First-principles data

Calculations on an Ir atom (in a molecule with no bond to the surface; bonded to 6 O) of intact adsorbed Ir(acac)3 on hydroxylated α-Al₂O₃(0001) surface with 15.3 bridging OH groups per nm² (adsorption density 0.73 nm⁻²) with PBEsol ΔSCF on r2SCAN+rVV10 geometries (remark: not checked against measurements; less sure for a transition metal in a compound) yield a core-level Ir 4f7/2 binding-energy shift (relative to Ir bonded to 6 O in gaseous Ir(acac)3) of -0.51 eV.